Calculated properties

## a-Al2O3 slab with 7.2 surface OH per nm², reaction O-[C5H15N2Si]* + MoO2Cl2 → O-MoOCl2(O[C5H15N2Si])* at a full inhibitor layer of tris(dimethylamino)(methyl)silane (bound by SiMe(NMe2)3 + H* → SiC5H15N2* + C2H7N; 1.8 per nm²), 1.11 nm² cell
rev-vdW-DF2//r²SCAN+rVV10 results
remark: not checked against measurements; one patch of a glass that a learned potential made; other bonds change too; the slab has a lower form
apparent barrier (transition state vs. separated reactants): 0.17 eV
E_a from the adsorbed state: 1.21 eV
reaction energy from the separated reactants to the adsorbed products: -0.55 eV

## a-SiO2 slab with 4.1 surface OH per nm², reaction O-H* + MoCl5 → O-MoCl4* + HCl at a full inhibitor layer of butylphosphonic acid (bound by BuPO3H2 + OH* → PC4H10O3* + H2O; 3.4 per nm²), less one molecule per cell,, 1.45 nm² cell
HSE06-D3(BJ)//r²SCAN+rVV10 results
remark: not checked against measurements; from a constrained structure, not a true saddle; one patch of a glass that a learned potential made; the slab has a lower form
apparent barrier (transition state vs. separated reactants): 0.25 eV
E_a from the adsorbed state: 2.08 eV
shift of the transition-state energy by the inhibitor, inhibited less uninhibited surface, each at its best site: 0.76 eV